amorphous oxide with a metal composition of In:Ga:Zn = 2:3:1, O atom (bonded to 2 In, 1 Ga and 1 Zn at 1.95 to 2.34 Å), defect-free quenched configuration #7 | LAK on r2SCAN geometries (remark: such values missed their lab check; a learned potential made the glass) | oxygen-17 quadrupolar coupling C_Q: 2.72 MHz
amorphous oxide with a metal composition of In:Ga:Zn = 1:3:2, O atom (bonded to 1 In and 2 Ga; 2.78 Å from the defect) at an O vacancy (charge 0; the missing O was bonded to 2 In and 1 Ga; nearest metals In at 1.3 Å, In at 1.8 Å, Ga at 2.9 Å, Zn at 3.3 Å and Zn at 3.5 Å) | r2SCAN meta-GGA (remark: such values missed their lab check; a learned potential made the glass) | oxygen-17 quadrupolar coupling C_Q: 5.72 MHz | asymmetry parameter of the nuclear quadrupole interaction: 0.68
a-InGaO (In:Ga = 1:2), O atom (of a hydroxyl; neighbours Ga at 2.02 Å (which has 6 O), In at 2.26 Å (5 O), In at 2.35 Å (7 O); H at 0.994 Å; 0.99 Å from the defect) at interstitial H (charge -1; as a hydroxyl; nearest metals Ga at 2.3 Å, Ga at 2.5 Å, In at 2.5 Å, Ga at 2.9 Å and In at 3.0 Å) | r2SCAN meta-GGA (remark: such values missed their lab check; a learned potential made the glass; metals trap two of the electrons, and in HSE06 such forms are almost never as stable as charge +1; includes a lasting rearrangement of the glass) | oxygen-17 quadrupolar coupling C_Q: -4.13 MHz | asymmetry parameter of the nuclear quadrupole interaction: 0.63
amorphous oxide with a metal composition of In:Ga:Zn = 1:2:1, O atom (bonded to 2 Ga and 1 Zn; 3.64 Å from the defect) at interstitial H (charge -1; as a hydroxyl; nearest metals Ga at 2.5 Å, In at 2.7 Å, In at 3.0 Å, Ga at 3.1 Å and Zn at 3.1 Å) | r2SCAN meta-GGA (remark: such values missed their lab check; a learned potential made the glass; it may ionize in a larger cell; metals trap two of the electrons, and in HSE06 such forms are almost never as stable as charge +1) | oxygen-17 quadrupolar coupling C_Q: 5.15 MHz | asymmetry parameter of the nuclear quadrupole interaction: 0.37
a-InZnO (In:Zn = 1:3), O atom (bonded to 1 In and 3 Zn; 3.87 Å from the defect) at interstitial H (charge +1; as a hydroxyl; nearest metals Zn at 2.4 Å, Zn at 2.5 Å, Zn at 2.7 Å, In at 2.8 Å and Zn at 3.0 Å) | r2SCAN meta-GGA (remark: such values missed their lab check; a learned potential made the glass) | oxygen-17 quadrupolar coupling C_Q: 0.72 MHz | asymmetry parameter of the nuclear quadrupole interaction: 0.87
amorphous oxide with a metal composition of In:Ga:Zn = 1:4:1, O atom (bonded to 2 Ga and 1 Zn at 1.84 to 1.93 Å), defect-free quenched configuration #4 | LAK on r2SCAN geometries (remark: such values missed their lab check; a learned potential made the glass) | oxygen-17 quadrupolar coupling C_Q: 4.81 MHz
a-InGaO (In:Ga = 3:1), O atom (bonded to 2 In and 2 Ga; 3.63 Å from the defect) at interstitial H (charge +1; as a hydroxyl; nearest metals Ga at 2.5 Å, In at 2.5 Å, In at 2.6 Å, In at 2.6 Å and In at 3.1 Å) | HSE06 on r2SCAN geometries (remark: such values missed their lab check; a learned potential made the glass) | oxygen-17 quadrupolar coupling C_Q: 3.15 MHz
amorphous oxide with a metal composition of In:Ga:Zn = 2:1:3, O atom (bonded to 1 In and 3 Zn; 3.92 Å from the defect) at interstitial H (charge +1; as a hydroxyl; nearest metals Zn at 2.3 Å, Ga at 2.5 Å, Ga at 2.6 Å, In at 2.6 Å and In at 2.9 Å) | LAK on r2SCAN geometries (remark: such values missed their lab check; a learned potential made the glass) | oxygen-17 quadrupolar coupling C_Q: 0.90 MHz
a-InZnO (In:Zn = 5:1), O atom (bonded to 3 In and 1 Zn; 3.37 Å from the defect) at an O vacancy holding two H (charge +2; as one H on metal and a hydroxyl; the missing O was bonded to 3 In; nearest metals In at 2.0 Å, In at 2.1 Å, In at 2.3 Å, Zn at 3.4 Å and In at 3.6 Å) | LAK on r2SCAN geometries (remark: such values missed their lab check; a learned potential made the glass) | oxygen-17 quadrupolar coupling C_Q: 1.92 MHz
amorphous Ga-Zn oxide (Ga:Zn = 1:5), O atom (of a hydroxyl; neighbours Ga at 1.91 Å (which has 4 O), Zn at 2.08 Å (4 O), Zn at 2.18 Å (5 O); H at 0.971 Å; 0.97 Å from the defect) at interstitial H (charge -1; as a hydroxyl; nearest metals Ga at 2.4 Å, Zn at 2.6 Å, Zn at 2.7 Å, Zn at 2.8 Å and Zn at 2.8 Å) | LAK on r2SCAN geometries (remark: such values missed their lab check; a learned potential made the glass; metals trap two of the electrons, and in HSE06 such forms are almost never as stable as charge +1; includes a lasting rearrangement of the glass) | oxygen-17 quadrupolar coupling C_Q: -6.77 MHz | asymmetry parameter of the nuclear quadrupole interaction: 0.68
amorphous In-Ga-Zn oxide (In:Ga:Zn = 4:2:3), O atom (bonded to 3 In and 1 Zn; 2.85 Å from the defect) at an O vacancy holding one H (charge -1; as H on metal; the missing O was bonded to 1 In, 1 Ga and 1 Zn; nearest metals Ga at 1.8 Å, Zn at 2.5 Å, In at 2.6 Å, Zn at 3.0 Å and In at 3.5 Å) | HSE06 on r2SCAN geometries (remark: such values missed their lab check; a learned potential made the glass; it may ionize in a larger cell; metals trap two of the electrons, and in HSE06 such forms are almost never as stable as charge +1) | oxygen-17 quadrupolar coupling C_Q: -2.10 MHz
non-crystalline Ga$_2$O$_3$, O atom (bonded to 3 Ga; to 4 Ga without the defect; 3.60 Å from the defect) at an O vacancy (charge 0; the missing O was bonded to 4 Ga; nearest metals Ga at 2.0 Å, Ga at 2.1 Å, Ga at 2.3 Å, Ga at 2.3 Å and Ga at 3.1 Å) | HSE06 on r2SCAN geometries (remark: such values missed their lab check; a learned potential made the glass) | oxygen-17 quadrupolar coupling C_Q: 5.13 MHz